Computed values

Compound, System, Method, Remark, Initial-state O 1s binding energy relative to the average for oxygen in the defect-free film [eV], Initial-state O 1s core-level binding energy shift relative to the same atom in the defect-free structure [eV]
amorphous InGaZnO4, "O atom (bonded to 1 Ga and 2 Zn; to 2 Ga and 2 Zn without the defect; 1.91 Å from the defect) at an O vacancy (charge +2; the missing O was bonded to 1 In, 1 Ga and 2 Zn; nearest metals Zn at 1.9 Å, Ga at 2.1 Å, Zn at 2.5 Å, In at 3.0 Å and Ga at 3.1 Å)", r2SCAN, "not checked against measurements; a learned potential made the glass; without the cell's charged background, about 0.2 eV higher per unit of positive charge; with the core hole its sign may differ", -0.24, -0.07